First-principles data

| crystal | space group | case | theory | remark | highest optical phonon frequency at Γ [cm-1] |
|---|---|---|---|---|---|
| RuSi2 | Fm-3m | on the lattice of NiSi2 | PBE | without LO-TO splitting | 347 |
| dolomite-type MgCdC$_2$O$_6$ | - | shear strain of +5.4% between the [1$\bar{1}$00] and [0001] directions | PBE | without LO-TO splitting | 1404 |